First-principles data

According to PBEsol, the (100) SnSiO4 surface in P-421m, tetragonal (d_slab = 11.3 Å) has an E_vac − E_CBM of 5.61 eV.
According to AM05, a neutral S-on-Sn antisite in a sheet of SnS2 (36-atom cell) has an E_vac − E_CBM of 5.20 eV.
At the PBE+D2 level, a 2D slab of NbOBrI in C2, monoclinic (2L) shows an E_vac − E_CBM of 4.75 eV.
At the r2SCAN level, a 2D slab of Ge4SSeTe2 in Pm, monoclinic (2L) (remark: doubtful) shows an E_vac − E_CBM of 4.18 eV.